First-principles data

WNbTiN₃ (No. 174), neutral niobium-site vacancy, 36-atom supercell, elemental reference states by r2SCAN -> E_f 3.67 eV
Ni₂Hf₂Mg (No. 127), (100)-oriented surface, 7.2 Å thick by r2SCAN -> workfunction 4.00 eV
Zr4Pt2Pd2Al3Ga (Imm2) by PBEsol -> formation enthalpy -0.86 eV atom⁻¹
LaScAl4 (C2/m), neutral Sc vacancy, 36-atom cell by r2SCAN -> avg. 1NN radial relaxation around the defect (+ outward, − inward) 0.024 Å, maximum atomic displacement in the host lattice 0.312 Å
Pt₂CoRh₆, thin (100)-oriented layer, film thickness ~11 Å, plane indexed on the ordered lattice by HISS -> total magnetic moment per atom 0.94 μB per atom
SnHf₅Sb₂ (No. 15), substitutional aluminum on the tin site, on 1 of 4 sublattice sites by r2SCAN+D3(BJ)-ATM -> D(E) averaged from about 0.4 eV below to about 0.4 eV above EF 0.618 states/eV per atom
CuAg₂Mg, thin (110)-oriented layer, thickness ≈ 11 Å, Li substituted for the outermost Ag by r2SCAN (remark: doubtful) -> D(E) averaged from about 0.2 eV below to about 0.2 eV above EF 0.433 states/eV per atom
Al₂In₂N₃P (No. 6), neutral indium-on-phosphorus antisite defect (next to 2 Al and 2 In), 32-atom supercell, elemental reference states by vdW-DF-cx (remark: doubtful: it includes the strain energy of another functional's geometry) -> E_f 2.40 eV